{"formula": "surface reaction HCl(ads) → Cl(ads) + H(ads) on Al/Sc-terminated Al3Sc(111)", "xc": "rev-vdW-DF2", "remark": "not checked against measurements", "reaction energy at infinite separation of the adsorbed species [eV]": -1.82}
{"formula": "hydroxylated monoclinic ZrO2 (-111) surface with a bridging OH density of 4.5 nm⁻²", "case": "reaction O-H* + Hf(NMe2)4 → O-Hf(NMe2)3* + HNMe2 (Hf(NMe2)4 = tetrakis(dimethylamido)hafnium) at a full inhibitor layer of butanal (bound by butanal + H* → C4H9O*; 3.0 per nm²), less one molecule per cell,, 1.33 nm² surface unit cell", "xc": "rev-vdW-DF2//r2SCAN+rVV10", "remark": "not checked against measurements; the separated products may be too high", "reaction energy to the fully separated products, referenced to the separated reactants [eV]": -1.90}
{"formula": "amorphous TiO2 with 4.1 OH per 100 Å² of surface", "case": "reaction O-H* + MoO2Cl2 → O-MoO2Cl* + HCl, 1.46 nm² surface unit cell", "xc": "ωB97M-V//r2SCAN+rVV10", "remark": "not checked against measurements; one patch of a glass that a learned potential made", "reaction energy with the products still adsorbed, referenced to the separated reactants [eV]": -1.12, "reaction energy to the fully separated products, referenced to the separated reactants [eV]": -0.67, "ΔE_des (gaseous product) [eV]": 0.45}
{"formula": "Re(0001) at a terrace loading of 1.0 Cl/nm²", "case": "etch step *ReCl3 + *Cl → ReCl4(g) (the Re is an adatom, and takes Cl from the terrace), surface unit cell of 1.05 nm²", "xc": "RPBE//r2SCAN+rVV10", "remark": "not checked against measurements", "reaction energy to the adsorbed products, before desorption [eV]": 0.68}
{"formula": "clean W(110)", "case": "reaction MoO2Cl2 → MoO2Cl* + Cl* at a full inhibitor layer of trimethoxy(propyl)silane (bound by Si(nPr)(OMe)3 → SiC5H13O2* + CH2O* + ½ H2; 2.0 per nm²), less one molecule per cell,, 1.48 nm² surface unit cell", "xc": "r2SCAN+rVV10", "remark": "not checked against measurements; the reference layer relaxed to a lower form", "reaction energy with the products still adsorbed, referenced to the separated reactants [eV]": -5.37}
{"formula": "reaction CNH2* → NH2* + C* on Si-terminated ZrSi2(021) (axes c < a < b)", "xc": "r2SCAN+rVV10//rev-vdW-DF2", "remark": "not checked against measurements", "reaction energy at infinite separation of the adsorbed species [eV]": -1.92}
{"formula": "amorphous Ta2O5 with 4.7 OH per 100 Å² of surface", "case": "reaction O-H* + HfCl4 → O-HfCl3* + HCl at a full inhibitor layer of (dimethylamino)trimethylsilane (bound by SiMe3(NMe2) + H* → SiC3H9* + C2H7N; 3.9 per nm²), 1.27 nm² surface unit cell", "xc": "r2SCAN+rVV10", "remark": "not checked against measurements; one patch of a glass that a learned potential made; the slab has a lower form", "reaction energy to the fully separated products, referenced to the separated reactants [eV]": 1.39}
{"formula": "reaction Mo(CH2CHCH2)(Cp)* → Mo(CH2CHCH2)* + (Cp)* on Mo(111)", "xc": "optB88-vdW//rev-vdW-DF2", "remark": "this method puts whole depositions too far uphill", "reaction energy at infinite separation of the adsorbed species [eV]": -0.41}
{"formula": "reaction Ni(iPr-amd)2* → Ni(iPr-amd)* + iPr-amd* on Si-terminated NiSi2(111)", "case": "iPr-amd: N,N'-diisopropylacetamidinate", "xc": "rev-vdW-DF2", "remark": "this method puts whole depositions too far uphill", "reaction energy at infinite separation of the adsorbed species [eV]": -1.87}
{"formula": "methylated amorphous SiO2 (a model of SiOCH), with 2.8 Si-CH3 and 1.4 OH per nm²", "case": "reaction [C2H3O2]* + Ru(EtCp)(NC4H4) → EtCp* + [C2H3O2]Ru(NC4H4) (Ru(EtCp)(NC4H4) = (ethylcyclopentadienyl)(pyrrolyl)ruthenium) at a full inhibitor layer of acetic acid (bound by AcOH + OH* → C2H3O2* + H2O; 0.7 per nm²), 1.45 nm² cell", "xc": "HSE06-D3(BJ)//r2SCAN+rVV10", "remark": "not checked against measurements; one patch of a glass that a learned potential made; the slab may have a lower form", "reaction energy to the fully separated products, referenced to the separated reactants [eV]": 2.83}
{"formula": "CH3CHCHCH2* dissociation to CH2CHCHCH2* + H* at the (10-15) surface of ruthenium", "xc": "RPBE//rev-vdW-DF2", "remark": "not checked against measurements", "reaction energy at infinite separation of the adsorbed species [eV]": -0.44}
{"formula": "H-covered 4H-SiC(0001) with bilayer steps", "case": "reaction H* + H* → H2(g) (recombinative desorption) at two neighbouring atoms of a step's edge (C-H and C-H), 2.62 nm² cell", "xc": "rev-vdW-DF2//r2SCAN+rVV10", "remark": "not checked against measurements; its electronic state is in doubt", "reaction energy to the adsorbed products, before desorption [eV]": 4.14, "desorption energy of the volatile product [eV]": 0.06}
{"formula": "Ni(111) surface reaction Cp + O → cyclo[CCHCHCHCH] + OH (all species adsorbed)", "xc": "rev-vdW-DF2", "remark": "not checked against measurements", "reaction energy at infinite separation of the adsorbed species [eV]": 0.90}
{"formula": "the reaction star-C4* → CCC* + C* on Co/Si-terminated CoSi(100)", "case": "star-C4: three bare carbon atoms around a fourth", "xc": "RPBE//rev-vdW-DF2", "remark": "not checked against measurements; the surface itself rearranges", "reaction energy at infinite separation of the adsorbed species [eV]": 0.24}
{"formula": "surface dissociation step Al(CH2CHCH2)I* + * → Al(CH2CHCH2)* + I* on Al/Ir-terminated IrAl(110)", "xc": "optB88-vdW//rev-vdW-DF2", "remark": "this method puts whole depositions too far uphill", "reaction energy at infinite separation of the adsorbed species [eV]": 0.07}
{"formula": "loss of SiCl3 from cyclo[CH(SiCl3)CHCHCHCH](a) to give Cp(a) + SiCl3(a) on tetragonal-phase MoSi2 (Si-terminated (112) surface)", "xc": "optB88-vdW//rev-vdW-DF2", "remark": "not checked against measurements; the surface itself rearranges", "reaction energy at infinite separation of the adsorbed species [eV]": -0.11}
{"formula": "the reaction Al(C2H5)2Cl* → Al(C2H5)Cl* + C2H5* on Al-terminated θ-CuAl2(001)", "xc": "r2SCAN+rVV10//rev-vdW-DF2", "remark": "this method puts whole depositions too far uphill", "reaction energy at infinite separation of the adsorbed species [eV]": -0.03}
{"formula": "bond cleavage in CH3CCH2* yielding CH2CCH2* + H* on ε-TaN(10-11) terminated by N atoms", "xc": "optB88-vdW//rev-vdW-DF2", "remark": "not checked against measurements", "reaction energy at infinite separation of the adsorbed species [eV]": -0.86}
{"formula": "the reaction NH* → H* + N* on Si-terminated tetragonal WSi2(112)", "xc": "r2SCAN+rVV10//rev-vdW-DF2", "remark": "not checked against measurements", "reaction energy at infinite separation of the adsorbed species [eV]": -0.16}
{"formula": "splitting of surface-bound C2H4 into 2 surface-bound CH2 fragments on aluminum-terminated Al3Ti(110)", "xc": "RPBE//rev-vdW-DF2", "remark": "not checked against measurements", "reaction energy at infinite separation of the adsorbed species [eV]": -0.10}
{"formula": "amorphous InGaZnO4 with 6.9 OH per nm²", "case": "reaction O-H* + HfCl4 → O-HfCl3* + HCl at a full inhibitor layer of aniline (bound by aniline + OH* → C6H6N* + H2O; 4.3 per nm²), 1.16 nm² cell", "xc": "optB88-vdW//r2SCAN+rVV10", "remark": "not checked against measurements; one patch of a glass that a learned potential made; the slab has a lower form", "reaction energy to the fully separated products, referenced to the separated reactants [eV]": 0.03}
{"formula": "Si(110), with one H on each top Si atom", "case": "reaction B2H6 → B2H5* + H* (opening one of the surface's Si-Si bonds), 1.25 nm² cell", "xc": "r2SCAN+rVV10", "remark": "not checked against measurements", "reaction energy with the products still adsorbed, referenced to the separated reactants [eV]": 0.56}
{"formula": "the reaction SiH2N(C(CH3)(NCH(CH3)2))(CH(CH3)2)* → iPr-amd* + SiH2* on Ni/Si-terminated NiSi(010) (axes b < a < c)", "case": "iPr-amd: N,N'-diisopropylacetamidinate", "xc": "r2SCAN+rVV10//rev-vdW-DF2", "remark": "not checked against measurements", "reaction energy at infinite separation of the adsorbed species [eV]": -0.78}
{"formula": "otherwise H-terminated Si(001)-(2×1)", "case": "reaction Si2H5* + H* → SiH2* + SiH4(g) (elimination from an adsorbed fragment; the group's SiH3 leaves with the other site's H) at neighbouring atoms of two dimers in one row (Ge-Si2H5 and Ge-H), surface cell area 2.36 nm²", "xc": "HSE06-D3(BJ)//r2SCAN+rVV10 with a ωB97M-V cluster correction", "remark": "not checked against measurements", "ΔE to the non-interacting products (reaction energy) [eV]": 1.09, "reaction energy to the adsorbed products, before desorption [eV]": 0.78, "desorption energy of the volatile product [eV]": 0.31}
{"formula": "SiCl3OH* → SiCl2OH* + Cl* on the Si-terminated Mo3Si(110) surface", "xc": "r2SCAN+rVV10//rev-vdW-DF2", "remark": "not checked against measurements", "reaction energy at infinite separation of the adsorbed species [eV]": -0.72}
{"formula": "elementary step SiF3N(CH3)2* + * → N(CH3)2* + SiF3* on Si-terminated CoSi2(111)", "xc": "rev-vdW-DF2", "remark": "not checked against measurements", "reaction energy at infinite separation of the adsorbed species [eV]": -0.67}
{"formula": "the reaction Al(CH3)2F* → Al(CH3)F* + CH3* on Al-terminated Al3Ta(110)", "xc": "RPBE//rev-vdW-DF2", "remark": "this method puts whole depositions too far uphill", "reaction energy at infinite separation of the adsorbed species [eV]": 0.12}
{"formula": "surface dissociation step CH2N* + * → HCN* + H* on Al/Ni-terminated NiAl(110)", "xc": "RPBE//rev-vdW-DF2", "remark": "not checked against measurements", "reaction energy at infinite separation of the adsorbed species [eV]": 0.59}
{"formula": "H-terminated Ge(100)-(2×1) (one H per dimer atom)", "case": "etch step (*Ge)2(*GeH)GeH + F(g) → (*Ge)2(*GeH)Ge• + HF(g) (F• taking H), 1.28 nm² supercell", "xc": "r2SCAN+rVV10", "remark": "not checked against measurements", "E_rxn (non-interacting products minus non-interacting reactants) [eV]": -2.82, "E(adsorbed products) − E(separated reactants) [eV]": -3.01, "E_des of the gaseous product [eV]": 0.19}
{"formula": "surface dissociation step NH3* + * → NH2* + H* on N/Ti-terminated TiN(100)", "xc": "r2SCAN+rVV10//rev-vdW-DF2", "remark": "not checked against measurements", "reaction energy at infinite separation of the adsorbed species [eV]": 0.55}
{"formula": "CH2CH* → C2H2* + H* step on the Si-terminated PtSi(011) slab (axes b < a < c)", "xc": "RPBE//rev-vdW-DF2", "remark": "not checked against measurements", "reaction energy at infinite separation of the adsorbed species [eV]": 0.00}
{"formula": "amorphous Al2O3 with 7.2 OH per 100 Å² of surface", "case": "reaction PhPO3H2 → PC6H6O3* + H* (PhPO3H2 = phenylphosphonic acid), 1.11 nm² surface unit cell", "xc": "optB88-vdW//r2SCAN+rVV10", "remark": "not checked against measurements; one patch of a glass that a learned potential made; the slab has a lower form", "reaction energy with the products still adsorbed, referenced to the separated reactants [eV]": -2.66}